Calculated properties

Compound & Symmetry & System & Method & Result \\
\hline
TiPtPb & F-43m & - & r2SCAN meta-GGA & Hill-averaged shear modulus G$_{H}$ 47.09 GPa; polycrystalline Young's modulus (Hill) 126.6 GPa; C$_{11}$ 189.1 GPa; C$_{12}$ 108.9 GPa; C$_{44}$ 52.41 GPa; isotropic Poisson ratio (VRH) 0.344 \\
CaInSeS & R3m, rhombohedral & - & BEEF-vdW & theoretical energy band gap 0.00 eV \\
Ti$_{2}$Ag$_{3}$ & I4/mmm, tetragonal & at 5 GPa & r2SCAN meta-GGA & V/N 16.5 Å³/atom \\
Zn$_{4}$SiGe$_{3}$O$_{12}$ & Cm, monoclinic & +3% biaxial strain in the (010) plane & GW (G₀W₀@PBEsol) & theoretical energy band gap 5.21 eV \\